PET-MAD-S 1.6 (machine-learned potential) run on (010) monoclinic Y2Cl3 surface (#12), t_film = 5.8 Å finished: γ_surf = 0.66 J/m^2
PET-MAD-S 1.6+D3(BJ) (machine-learned potential) run on Sc5AlN6 (C2/m), (100) surface, 20.1 Å film finished: γ_surf = 1.68 J/m^2
DFT (LDA) run on (11-20) trigonal ordered Mg0.5Zn0.5O surface (#156), t_film = 4.9 Å (remark: doubtful: it includes the strain energy of another functional's geometry) finished: γ_surf = 1.59 J/m^2
MACE-MPA-0 (machine-learned potential) run on (11-20) trigonal Nb3W2Mo surface (#156), t_film = 6.8 Å finished: γ_surf = 2.62 J/m^2
PET-OMAD-S (machine-learned potential) run on Zn4S3Se (P3m1), (11-20) surface, 9.5 Å film finished: γ_surf = 0.41 J/m^2
DFT-PBEsol run on (001) tetragonal HfNi4As2 surface (#136), t_film = 9.4 Å (remark: doubtful: it includes the strain energy of another functional's geometry) finished: γ_surf = 1.84 J/m^2
DFT-PBEsol run on (0001) alpha-Sc surface, t_film = 7.6 Å finished: γ_surf = 1.37 J/m^2
MACE-MPA-0 (machine-learned potential) run on (010) FeB-type TiSi surface (#62), t_film = 9.1 Å finished: γ_surf = 1.96 J/m^2
DFT-PBEsol run on (110) orthorhombic MoPAs surface (#36), t_film = 12.4 Å (remark: doubtful: it includes the strain energy of another functional's geometry) finished: γ_surf = 1.94 J/m^2
WC run on (110) tetragonal Mo2Cr surface (#139), t_film = 4.3 Å (remark: doubtful: it includes the strain energy of another functional's geometry) finished: γ_surf = 2.93 J/m^2
SevenNet-0 (machine-learned potential) run on (100) orthorhombic ZrNiSi2 surface (#31), t_film = 7.7 Å finished: γ_surf = 1.16 J/m^2
PET-MAD-S 1.6+D3(BJ) (machine-learned potential) run on (100) orthorhombic ordered Sn0.5Ge0.5O2 surface (#65), t_film = 12.9 Å finished: γ_surf = 1.49 J/m^2
PET-OMAD-S (machine-learned potential) run on CdIn (P4/nmm), (110) surface, 6.7 Å film finished: γ_surf = 0.47 J/m^2
SevenNet-l3i5 (machine-learned potential) run on (11-20) rhombohedral PtCoOSe surface (#160), t_film = 9.4 Å finished: γ_surf = 0.06 J/m^2
PET-OMat-S (machine-learned potential) run on (110) tetragonal CuScSe2 surface (#122), t_film = 6.0 Å finished: γ_surf = 0.32 J/m^2
SevenNet-0 (machine-learned potential) run on argutite (GeO2), (100) slab, t_film = 6.7 Å finished: γ_surf = 0.78 J/m^2
optB88-vdW run on (0001) alpha-Ti surface, t_film = 15.8 Å (remark: doubtful: it includes the strain energy of another functional's geometry) finished: γ_surf = 2.13 J/m^2; vs experimental value: Ti (P63/mmc): mean surface energy 1.7 J/m²
DFT (LDA) run on (11-20) rhombohedral ZnGeN2 surface (#160), t_film = 4.8 Å (remark: doubtful: it includes the strain energy of another functional's geometry) finished: γ_surf = 1.68 J/m^2
DFT-PBEsol run on (11-20) trigonal ordered Ta0.5Nb1.5Mo surface (#164), t_film = 6.8 Å finished: γ_surf = 2.74 J/m^2
DFT-PBE run on CSi3 (P3m1), (11-20) surface, 3.4 Å film finished: γ_surf = 0.55 J/m^2
DFT-PBEsol run on (010) orthorhombic Nb2GeS surface (#44), t_film = 5.2 Å finished: γ_surf = 2.22 J/m^2
DFT (r2SCAN) run on (100) tetragonal Zr3Ga2 surface (#127), t_film = 3.6 Å (remark: doubtful: it includes the strain energy of another functional's geometry) finished: γ_surf = 2.18 J/m^2
DFT-PBEsol run on (010) monoclinic ordered Pt2Ge0.5Si0.5 surface (#12), t_film = 4.0 Å (remark: doubtful: it includes the strain energy of another functional's geometry) finished: γ_surf = 1.82 J/m^2
DFT-PBE run on (001) Pt2Mo-type MoNi2 surface, t_film = 11.4 Å (remark: doubtful: it includes the strain energy of another functional's geometry) finished: γ_surf = 2.53 J/m^2
SevenNet-0 (machine-learned potential) run on (010) monoclinic ordered AlAs0.25Sb0.75 surface (#8), t_film = 8.6 Å finished: γ_surf = 0.45 J/m^2
MACE-MPA-0 (machine-learned potential) run on Ru2NiAl3 (Cmmm), (100) surface, 4.1 Å film finished: γ_surf = 2.16 J/m^2
DFT-PBEsol run on (100) orthorhombic FeTeS surface (#31), t_film = 7.2 Å (remark: doubtful) finished: γ_surf = 1.13 J/m^2
rigid-ion Morse (force field) run on (100) columbite-type SnO2 surface, t_film = 9.6 Å finished: γ_surf = 2.64 J/m^2
DFT-PBE run on hcp Ni (P63/mmc), (0001) surface, 10.0 Å film (remark: doubtful: it includes the strain energy of another functional's geometry) finished: γ_surf = 1.83 J/m^2; vs experimental value: Ni (Fm-3m): mean surface energy 2.28 J/m²
PW91 run on (11-20) rhombohedral Li2TaSbO6 surface (#148), t_film = 10.4 Å (remark: doubtful: it includes the strain energy of another functional's geometry) finished: γ_surf = 1.25 J/m^2
DFT-PBEsol run on layered hexagonal AlN (P63/mmc), (11-20) surface, 16.5 Å film finished: γ_surf = 2.15 J/m^2
DFT-PBE run on (110) fluorite-type LuH2 surface, t_film = 10.6 Å finished: γ_surf = 1.24 J/m^2